DFT results

According to r2SCAN, YRhZn11 in C2/m has a volume-normalized absorption cross section of a small nanosphere in water (400–700 nm) of 15 μm²/μm³ and a volume-normalized absorption cross section of a small nanosphere in water (700–1350 nm) of 3.8 μm²/μm³.

According to r2SCAN, MgPt3Zn2 in Cmmm, #65 has a volume-normalized absorption cross section of a small nanosphere in water (400–700 nm) of 20 μm²/μm³ and a volume-normalized absorption cross section of a small nanosphere in water (700–1350 nm) of 5.9 μm²/μm³.

At the r2SCAN level, Pd2Cu2Au7 in Immm, #71 shows a volume-normalized absorption cross section of a small nanosphere in water (400–700 nm) of 23 μm²/μm³ and a volume-normalized absorption cross section of a small nanosphere in water (700–1350 nm) of 5.6 μm²/μm³.

According to r2SCAN, YRhBN in P4/nmm, #129 has a volume-normalized absorption cross section of a small nanosphere in water (400–700 nm) of 18 μm²/μm³ and a volume-normalized absorption cross section of a small nanosphere in water (700–1350 nm) of 8.6 μm²/μm³.

At the r2SCAN level, BaSrAgGe in F-43m, #216 shows a volume-normalized absorption cross section of a small nanosphere in water (400–700 nm) of 17 μm²/μm³ and a volume-normalized absorption cross section of a small nanosphere in water (700–1350 nm) of 7.3 μm²/μm³.

According to r2SCAN, Hf2AuAl3 in R-3m, #166 has a volume-normalized absorption cross section of a small nanosphere in water (400–700 nm) of 15 μm²/μm³ and a volume-normalized absorption cross section of a small nanosphere in water (700–1350 nm) of 5.3 μm²/μm³.

According to r2SCAN, V2NiRh5 in I4/mmm, #139 has a volume-normalized absorption cross section of a small nanosphere in water (400–700 nm) of 6.1 μm²/μm³ and a volume-normalized absorption cross section of a small nanosphere in water (700–1350 nm) of 1.9 μm²/μm³.

At the r2SCAN level, CuAg3Zn12 in P4/mmm, #123 shows a volume-normalized absorption cross section of a small nanosphere in water (400–700 nm) of 9.1 μm²/μm³ and a volume-normalized absorption cross section of a small nanosphere in water (700–1350 nm) of 2.2 μm²/μm³.

According to r2SCAN, Ti3CoAl2C in Fd-3m has a volume-normalized absorption cross section of a small nanosphere in water (400–700 nm) of 15 μm²/μm³ and a volume-normalized absorption cross section of a small nanosphere in water (700–1350 nm) of 5.1 μm²/μm³.

At the r²SCAN+U level, Ba4Bi3FeO12 in Im-3m, #229 shows a volume-normalized absorption cross section of a small nanosphere in water (400–700 nm) of 12 μm²/μm³ and a volume-normalized absorption cross section of a small nanosphere in water (700–1350 nm) of 8.0 μm²/μm³.

According to r2SCAN, Fe2NbAl in P4/mmm has a volume-normalized absorption cross section of a small nanosphere in water (400–700 nm) of 11 μm²/μm³ and a volume-normalized absorption cross section of a small nanosphere in water (700–1350 nm) of 3.3 μm²/μm³.

According to r2SCAN, CaIrSn in P4/nmm, #129 has a volume-normalized absorption cross section of a small nanosphere in water (400–700 nm) of 17 μm²/μm³ and a volume-normalized absorption cross section of a small nanosphere in water (700–1350 nm) of 5.0 μm²/μm³.

According to r2SCAN, Ti3Mn3Ge2Si in P-62m has a volume-normalized absorption cross section of a small nanosphere in water (400–700 nm) of 14 μm²/μm³ and a volume-normalized absorption cross section of a small nanosphere in water (700–1350 nm) of 4.6 μm²/μm³.

At the r2SCAN level, Ir2Te3 in R-3c, #167 shows a volume-normalized absorption cross section of a small nanosphere in water (400–700 nm) of 9.5 μm²/μm³ and a volume-normalized absorption cross section of a small nanosphere in water (700–1350 nm) of 2.9 μm²/μm³.

At the r2SCAN level, SrGaN in P4/nmm, #129 shows a volume-normalized absorption cross section of a small nanosphere in water (400–700 nm) of 23 μm²/μm³ and a volume-normalized absorption cross section of a small nanosphere in water (700–1350 nm) of 8.6 μm²/μm³.

According to r²SCAN+rVV10, Y6P2Te3S in C2/m has a volume-normalized absorption cross section of a small nanosphere in water (400–700 nm) of 16 μm²/μm³ and a volume-normalized absorption cross section of a small nanosphere in water (700–1350 nm) of 14 μm²/μm³.